H-phase Ti$_{2}$AlC; DFT-LDA; elastic constant C33 294 GPa; elastic constant C44 119 GPa; elastic constant C66 131 GPa
hexagonal chromium monohydride [#194]; vdW-DF-cx; elastic constant C33 494 GPa; elastic constant C44 201 GPa; elastic constant C66 140 GPa
hcp Y [P63/mmc]; HSE06+D3; elastic constant C33 80.5 GPa; elastic constant C44 30.1 GPa; elastic constant C66 32.2 GPa [experimental value: C33 = 76.9 GPa, C44 = 24.3 GPa (hcp, 300 K), C66 = 24.7 GPa]
Y-123 (yttrium barium copper oxide); rev-vdW-DF2; elastic constant C33 163 GPa; elastic constant C44 53.2 GPa; elastic constant C66 86.9 GPa